With DFT-r2SCAN, we obtain for a Si dangling bond (backed by two C and one N) near the interface of nitrided SiO2 on 4H-SiC(11-20) (0.6 Å into the 4H-SiC from interface 1, total charge 0, reaction: Si• + HCl → Si-Cl + H) (remark: one path at one site in one model; the start is hardly a minimum; the reactants have a lower arrangement; not checked against measurements) an energy of the initial state relative to the neutral dangling bond alone and HCl in the gas of 0.77 eV. Calculations on H at a vacancy trap on the C sublattice of TaC [Fm-3m, #225] (H next to 6 Ta) with DFT-r2SCAN yield a vibrational energy ħω of H in the fixed host (lowest of three modes) of 71 meV, a vibrational energy ħω of H in the fixed host (middle of three modes) of 71 meV and a vibrational energy ħω of H in the fixed host (highest of three modes) of 71 meV. With r²SCAN+rVV10//rev-vdW-DF2, we obtain for the surface reaction SiCl3_ads → SiCl2_ads + Cl_ads on single-crystal Cu(111) (remark: the same calculation in rev-vdW-DF2 missed its lab check) an activation barrier from the adsorbed reactant of 0.19 eV. With RPBE//r²SCAN+rVV10, we obtain for the etch step *RuO + *Cl → RuOCl(g) (the Ru is an adatom, and takes Cl from the terrace) on Ru(0001) with 1.0 Cl/nm² on the terrace (1.01 nm² cell) (remark: not checked against measurements; a structure isn't fully relaxed) a reaction energy (to the adsorbed product in its lowest form found) of -0.24 eV. With transition-state theory with Eckart tunneling on PBE0-D3(BJ)//ωB97X-D3(BJ), we obtain for the gas-phase reaction WCl5 + SiH(OSiH3)3 → W(Si(OSiH3)3)Cl4 + HCl (second reactant: a molecular model of a hydride; surface modeled: silica) (remark: not checked against measurements; another of the model's groups binds in the highest saddle, which may lie too low; strong spin-orbit coupling is left out) a log10 of the rate constant in cm³ molecule⁻¹ s⁻¹ (100 °C, high-pressure limit) of -28.3, a log10 of the rate constant in cm³ molecule⁻¹ s⁻¹ (200 °C, high-pressure limit) of -25.6, a log10 of the rate constant in cm³ molecule⁻¹ s⁻¹ (300 °C, high-pressure limit) of -23.8 and a log10 of the rate constant in cm³ molecule⁻¹ s⁻¹ (400 °C, high-pressure limit) of -22.4. Calculations on the reaction Ta(NH3)I3* → Ta(NH2)I3* + H* on N-terminated ε-TaN(10-11) with harmonic transition-state theory on optB88-vdW//rev-vdW-DF2 (remark: the same calculation in rev-vdW-DF2 missed its lab check on barriers; further bonds break past the saddle) yield a log10 of the forward rate constant in s⁻¹ (200 °C) of 7.3, a log10 of the forward rate constant in s⁻¹ (300 °C) of 8.3, a log10 of the forward rate constant in s⁻¹ (400 °C) of 8.9 and a log10 of the backward rate constant in s⁻¹ (300 °C, per site at unit coverages) of -2.9. Calculations on the 24 In atoms in InGaZnO4 (amorphous, quench rate = 270 K/ps) (defect-free, quenched sample 8) with DFT-r2SCAN (remark: such values missed their lab check, which had only other elements; a learned potential made the glass) yield a mean size of the quadrupole coupling C_Q of ¹¹⁵In (over all) of 200 MHz, a mean size of the quadrupole coupling C_Q of ¹¹⁵In (over the 15 bonded to 5 O) of 212 MHz and a mean size of the quadrupole coupling C_Q of ¹¹⁵In (over the 9 bonded to 6 O) of 180 MHz. With ωB97M-V with measured sublimation enthalpies and rev-vdW-DF2's formation energy of the solid, we obtain for the reaction Ti(N(CH3)2)2Cl2(g) + 6 SiH3Cl(g) → TiSi2(s) + 2 CH3NCH2(g) + 4 SiCl2(g) + 10 H2(g) (remark: this method missed its lab check) a reaction enthalpy at 298 K of 7.01 eV.